ScNbO4 (P-4m2); MGGAC; hole mass (harmonic mean over directions): 1.317 m_e
CsOsF6 (caesium hexafluoroosmate(V)) (R-3m), +1% [1-100] uniaxial strain, lateral dimensions fixed; OFR2 (remark: doubtful); hole mass (harmonic mean over directions): 9.243 m_e
W4SeTe7 (Pm), +1.6% uniaxial strain along [100]; r²SCAN+rVV10; volume: 25 Å³ per atom
In3Pt2Y3 (P-62m); GGA-PBEsol; formation energy: -0.9 eV per atom
Mn2MgCl6 (C2/m); r²SCAN+rVV10 (remark: not the ground state; doubtful); mean electron effective mass: 1.57 electron masses
GaFeY (P4/nmm); r²SCAN; volume: 19 Å³ per atom
GeBr4 (tetrabromogermane) (C2/c), under 8 GPa pressure; PBEsol+D3; mean electron effective mass: 0.81 electron masses
alpha-tellurium(IV) oxide; SCAN+rVV10; hole mass (harmonic mean over directions): 2.820 m_e; median energy of the optical transitions: 6.272 eV